| compound | space group | system | functional | remark | surface energy per unit area [J m⁻²] |
|---|---|---|---|---|---|
| Al5Sb3Te3 | #24 | (021) surface plane | r2SCAN+rVV10 | - | 0.67 |
| SiPoO4 | #141 | (100) surface plane | r2SCAN | - | 0.67 |
| ScNi3 | #115 | (110) surface plane | r2SCAN | - | 2.15 |
| CaAl2SiC3 | #186 | (0001) surface plane | r2SCAN | - | 1.27 |
| LaNbO4 | #15 | (14-1) surface plane | r2SCAN+rVV10 | - | 1.06 |
| Tl2ThTe3 | Fddd | (102) surface | r2SCAN+rVV10 | - | 0.43 |
| BiTaMo2O11 | R3 | (0001) surface | r2SCAN+rVV10 | - | 0.20 |
| β′-MoO3 | #14 | (10-2) surface plane | r2SCAN | - | 0.65 |
| ScTe3 | #11 | (102) surface plane | vdW-DF-cx | perhaps lowered by a distortion | 0.35 |
| NaBa2SrCdAsS3 | #160 | (10-17) surface plane | r2SCAN | - | 0.41 |
| KNiVS4 | #136 | (001) surface plane, nonmagnetic calculation | r2SCAN+rVV10 | may be polar | 0.53 |
| AcCuBi2 | #139 | (112) surface plane | r2SCAN+rVV10 | perhaps lowered by a distortion | 0.81 |
| Sc3In(AsO4)4 | #115 | (110) surface plane | r2SCAN | - | 0.92 |
| KCuSc2S4 | #160 | (10-17) surface plane | r2SCAN+rVV10 | - | 0.58 |
| Ca3AlN3 | #14 | (100) surface plane | r2SCAN+rVV10 | - | 1.18 |
| NaLuF4 | P3 | (01-12) surface | r2SCAN | - | 0.73 |
| Ir3Si2 | #164 | (0001) surface plane | r2SCAN | - | 2.21 |
| InSn2Te2I | Cmcm | (001) surface | r2SCAN+rVV10 | - | 0.32 |
| Sc5N4 | #166 | (10-14) surface plane | r2SCAN+rVV10 | - | 2.06 |
| MnGa15As15Se | #160 | (11-20) surface plane | r2SCAN | - | 0.68 |
| Lu2Co2Ga | #71 | (011) surface plane, nonmagnetic calculation | PBEsol | - | 1.69 |
| Ba3O2(O2) | #139 | (001) surface plane | r2SCAN | - | 0.29 |
| LaNi4B | #191 | (10-12) surface plane, nonmagnetic calculation | r2SCAN | - | 1.75 |
| Ti5V4C6 | #12 | (101) surface plane | r2SCAN | - | 2.31 |
| TaW | #65 | (001) surface plane | r2SCAN | - | 3.10 |
| AgCu2O4 | P21/c | (10-1) surface | r2SCAN | - | 0.55 |
| CrVN2 | P63/mmc | (10-11) surface | r2SCAN | - | 2.76 |
| ilmenite-type ZnTiO3 | - | (10-14) surface plane | r2SCAN | - | 0.91 |
| ordered Cd0.5Zn0.5Se0.5S0.5 | #160 | (11-20) surface plane | r2SCAN | - | 0.28 |
| BaNb2O6 | #20 | (023) surface plane | r2SCAN | - | 0.96 |
| TlPt2S3 | #164 | (0001) surface plane | r2SCAN+rVV10 | - | 0.24 |
| Ti4WC4N | #194 | (10-12) surface plane | r2SCAN | perhaps lowered by a distortion | 2.67 |